Calculated properties

[DFT (r2SCAN)] Ge1 S2 Sc4 (space group I4₁/amd): magnetic moment per atom = 0.00 Bohr magnetons per atom
[DFT (PBEsol)] Zr3NiO (space group Cmcm): magnetic moment per atom = 0.00 Bohr magnetons per atom